Within PET-OMat-S+D3(BJ) (machine-learned potential), potassium hexabromotitanate(IV) [I4/m, no. 87] is found to have a c$_{44}$ of 6.71 GPa, a polycrystalline Poisson's ratio ν (Hill average) of 0.325, a longitudinal acoustic velocity (polycrystalline average) of 2.565 km/s, a shear sound speed (polycrystalline) of 1.305 km/s and a Debye temperature from elastic wave velocities of 139.5 K.

Ni$_3$Pt$_3$Ge$_4$ [No. 8] was studied in r2SCAN, where its V/N equals 15 Å³ per atom.

Within r2SCAN, HfTiPd2Ni2Al2 [Pmn21] (-2% biaxial strain in the (001) plane) is found to have an electronic density of states near the Fermi level (within about 0.4 eV) of 0.643 states/eV per atom, a strain energy per atom of 3.964 meV atom⁻¹ and an average of the two in-plane principal stresses (tension taken as positive) of -1.877 GPa.

Within r2SCAN, ordered Cs$_{0.25}$K$_{0.25}$Na$_{0.5}$MgP [No. 107] is found to have a heat of formation of -0.7 eV/atom.

Ge$_7$S$_2$SeTe$_4$ [No. 160] (+1.6% biaxial strain in the (0001) plane) was studied in vdW-DF-C09, where its directionally averaged hole effective mass (harmonic mean) equals 0.290 m₀.

Within r2SCAN, SnCdCl$_6$ [No. 148] (on the lattice of CdRhCl6) is found to have a median photon energy hν for optical transitions of 8.876 eV.

Within r2SCAN, Zn$_2$Mg$_4$S$_3$Te$_3$ [No. 156] (at 3 GPa) is found to have a cell parameter a of 4.138 angstrom, a cell parameter along the c axis of 20.23 angstrom, a density of 3.913 g/cm³, an avg. NN distance r$_{NN}$ of 2.440 angstrom and a mean Mg-site bond distance (CN = 4) of 2.553 angstrom.

Within MACE-MPA-0 (machine-learned potential), NiPd$_3$Ge$_4$ [No. 6] is found to have a bulk modulus B of 115 GPa.

Within r2SCAN, Mn3P [I-4] (+0.8% uniaxial strain along [001]) is found to have an electronic density of states near the Fermi level (within about 0.4 eV) of 0.586 states/eV per atom, a spin polarization ratio near the Fermi energy of -20.31 % and a highest spin moment of any atom of 3.435 μB.

Within MACE-MPA-0 (machine-learned potential), Ti$_2$YLaO$_6$ [No. 123] is found to have a V/N of 12 Å³ per atom.

Pb$_5$Si$_8$C [No. 160] was studied in r2SCAN, where its V/N equals 23 Å³ per atom.

ordered SrMg$_{0.5}$Hg$_{1.5}$ [No. 8] was studied in PBEsol, where its heat of formation equals -0.5 eV/atom.